Calculations on AuSb in P2₁/m with RPA@r2SCAN (remark: doubtful: it includes the strain energy of another functional's geometry) yield a formation enthalpy of 0.0 eV/atom.

With GGA-PBEsol, we obtain for Zr₂NbN in Immm a formation enthalpy of -0.9 eV/atom.

With vdW-DF-C09, we obtain for TiCo4Pt in F-43m (remark: doubtful: it includes the strain energy of another functional's geometry) a formation enthalpy of -0.3 eV/atom.

Calculations on AlIrNbLi in P-42m with GGA-PBEsol yield a formation enthalpy of -0.5 eV/atom.

Calculations on ZnFe₃ in Immm with optPBE-vdW yield a formation enthalpy of 0.0 eV/atom.

Calculations on SbAl6P7 in R3m with GGA-PBEsol yield a formation enthalpy of -0.4 eV/atom.

Calculations on Au5In in P2/m with HSE06 yield a formation enthalpy of -0.1 eV/atom.

Calculations on GaCoInF₆ in C2 with GGA-PBEsol yield a formation enthalpy of -2.1 eV/atom.